{"compound": "V_N–Cl complex near the pseudomorphic Al0.25Ga0.75N/GaN(0001) interface", "system": "1.6 Å into the GaN from interface 1, the Ga face, (0001), of GaN against Al0.25Ga0.75N", "method": "HISS", "remark": "one site in one model; shallow levels aren't counted", "q (E_VBM ≤ EF ≤ E_CBM, GaN) [e]": 2}